Calculated properties

FeTa (space group Pm-3m, No. 221) / RPBE / volume: 14.8 Å³ per atom
NbSiC2 (space group P6_3mc, No. 186), Sc_{Nb} center, 1/8 substitution / PBE / lattice constant a: 3.244 Å / lattice constant c: 10.98 Å / mean distance from the doped site to its 4 nearest neighbours: 2.162 Å / change in volume per atom: 0.679 %
SnZr3Hf4 (space group Pmm2, No. 25) / PBEsol / lattice constant a: 3.192 Å / lattice constant b: 10.07 Å / lattice constant c: 5.418 Å
Zr3GeO8 (space group I-42m, No. 121), In_{Zr} center (8-fold site), 1/6 substitution / r²SCAN (remark: doubtful) / net spin moment of the cell: 0.999 μB
K4I2BrCl (space group I4/mmm, No. 139) / PBEsol / volume: 33.5 Å³ per atom
ScBAs2 (space group Cm, No. 8), Sn_{Sc} center (12-fold site), 1/9 substitution / PBE / lattice constant a: 15.60 Å / lattice constant b: 3.422 Å / lattice constant c: 8.360 Å / mean distance from the doped site to its 12 nearest neighbours: 3.127 Å / change in volume per atom: 2.039 %
Hg2Cd3SeTe4 (100) surface (space group I-4m2, No. 119), film thickness 4.6 Å / PBE / mean distance to the nearest neighbour: 2.741 Å / distance between the film's outermost nuclei: 3.041 Å / shortest distance between two atoms: 2.600 Å
Al5P2As3 (space group I-4m2), (100) surface, 7.9 Å film / HSE06 / ionization energy: 5.93 eV
AlIn2AsSb2 (space group P3m1, No. 156), Zn_{Al} center, 1/4 substitution / PBE / substitution energy: 0.27 eV
HfZr4C2N3 (space group Cm), neutral Zr vacancy (site 1 of 4), 30-atom cell, from the pure elements / PBE / formation energy: 5.19 eV
Bi2PdPtY2 (11-20) surface (space group R3m, No. 160), film thickness 4.7 Å / PBEsol / electron affinity: 3.44 eV
AuInSn (space group R-3m) / PBE / density of states within about 0.2 eV of the Fermi level: 0.363 states/eV per atom